crystal  case  functional  remark  result
Rh(CH₃O)₂Cl + CH₃OH → Rh(CH₃O)₃ + HCl (gas-phase protonolysis)  -  ωB97M-V//ωB97X-D3(BJ)  this method missed its lab check on activation energies; the saddle lies below the separated products  activation enthalpy ΔH‡ at 298 K for the singlet pathway from isolated reactants 42.4 kJ/mol
the gas-phase reaction CoCp(CO) + Si(OOH)(OSiH3)3 → CoH(OOSi(OSiH3)3)Cp(CO)  second reactant: a molecular model of a hydroperoxide; surface modeled: silica  r2SCAN-D4//ωB97X-D3(BJ)  not checked against measurements  activation enthalpy ΔH‡ at 298 K for the singlet pathway from isolated reactants 4.1 kJ/mol
the gas-phase protolysis ReF6 + H2O2 → Re(OOH)F5 + HF  -  r2SCAN-D4//ωB97X-D3(BJ)  the same calculation in ωB97M-V missed its lab check on activation energies; strong spin-orbit coupling is left out  enthalpy of activation at 298 K (doublet pathway, from separated reactants) 35.9 kJ/mol
Al(C₂H₅)(OH)₂ + H₂O → Al(OH)₃ + C₂H₆ (gas-phase protonolysis)  -  PBE0-D3(BJ)//ωB97X-D3(BJ)  the same calculation in ωB97M-V missed its lab check on activation energies  activation enthalpy ΔH‡ at 298 K for the singlet pathway from isolated reactants -14.1 kJ/mol
SiHCl₃ + (CH₃)₃CNH₂ → SiHCl₂NHC(CH₃)₃ + HCl (gas-phase protonolysis)  -  ωB97M-V//ωB97X-D3(BJ)  this method missed its lab check on activation energies  activation enthalpy ΔH‡ at 298 K for the singlet pathway from isolated reactants 26.7 kJ/mol
vapor-phase ligand metathesis of WCl₆ with GeH₄ giving WHCl₅ and GeH₃Cl  -  CCSD(T)//ωB97X-D3(BJ)  not checked against measurements; part of the path wasn't followed, so the barrier may be higher; its basis overbinds saddles with such heavy atoms, so the barrier is probably too low  activation enthalpy ΔH‡ at 298 K for the singlet pathway from isolated reactants 91.3 kJ/mol
CrO₂Cl₂ + HI → CrO₂ClI + HCl (gas-phase protonolysis)  -  PW6B95-D3(BJ)//ωB97X-D3(BJ)  the same calculation in ωB97M-V missed its lab check on activation energies  activation enthalpy ΔH‡ at 298 K for the singlet pathway from isolated reactants 69.7 kJ/mol